Computed values

At the a dielectric-dependent hybrid + spin-orbit coupling level, β-Al₀.₅Ga₁.₅O₃/β-Al₁.₅Ga₀.₅O₃, (010) orientation, at the in-plane lattice constant of β-Al₀.₅Ga₁.₅O₃ shows an electron barrier from the first layer into the second of 1.01 eV, a calculated first layer's gap of 5.58 eV and a calculated second layer's gap of 6.78 eV.
At the r2SCAN+rVV10 with HSE06 band edges level, the KF (100)/Na₂HgO₂ (001) heterojunction shows a valence offset (film less substrate) of -3.63 eV and a conduction offset (film less substrate) of 1.97 eV.
At the r2SCAN+rVV10 with HSE06 band edges level, P21/m V2O5(001) on I41/amd CaCrO4(100) shows a valence offset (film less substrate) of -1.59 eV and a conduction offset (film less substrate) of -2.32 eV.
At the r2SCAN+rVV10 with HSE06 band edges level, the cubic ZnS (110)/ZrSe₃ (001) heterojunction shows a valence offset (film less substrate) of -0.324 eV and a conduction offset (film less substrate) of 2.13 eV.